{"formula": "α-cristobalite SiO2(101) surface with 4.9 single silanol groups per nm²", "case": "band of the O-H stretch of weakly hydrogen-bonded OH bonded to Si (mixed with the O-H stretch of weakly hydrogen-bonded OH bonded to Hf and Si; one mode per cell) at the reacting site after the step O-HfBr3* + H → O-HfBr2* + HBr (earlier: HfBr4 binds at O-H and loses Br as HBr), supercell cross-section 1.6 nm²", "xc": "rev-vdW-DF2", "remark": "the product may have lower forms", "mean length of the stretching bonds [Å]": 0.984}
{"formula": "p(2×2)-O on Ru(0001) at a quarter monolayer in hcp hollows", "case": "band of the symmetric Ru-O stretch of O bonded to In and three Ru (mixed with the O-In stretch of In bonded to two C and O; one mode per cell) at the reacting site after the step InMe3 → InMe2* + Me*, supercell cross-section 1.0 nm²", "xc": "rev-vdW-DF2", "remark": "the product may have lower forms", "mean length of the stretching bonds [Å]": 2.081}
{"formula": "bare Ir(111)", "case": "band of the antisymmetric N-C stretch of CH3 bonded to N (mixed with the rock of CH3 bonded to N; the lower in wavenumber of 2 such; one mode per cell) at the reacting site before the step NMe2* + H* → HNMe2 (earlier: HNMe2 dissociates at a bond to H), 1.0 nm² cell", "xc": "PBEsol", "mean length of the stretching bonds [Å]": 1.464}
{"formula": "surface-hydroxylated α-Al2O3(0001) with bridge-bonded OH at an areal density of 15.3 nm⁻²", "case": "band of the symmetric Mo-O stretch of O bonded to two Al and Mo (mixed with the skeletal bend at Al bonded to six O; bend of OH bonded to two Al; one mode per cell) at the reacting site before the step O-H* + (O)2MoF4* → (O)3MoF3* + HF (earlier: MoF6 binds at O-H and loses F as HF, then the grafted group loses F as HF to another O-H), supercell cross-section 1.4 nm²", "xc": "r2SCAN+rVV10", "mean length of the stretching bonds [Å]": 1.847, "Cartesian force constant between the bond's two atoms (along the bond) [eV/Å²]": 18.0, "share of the named motion in the band [%]": 31}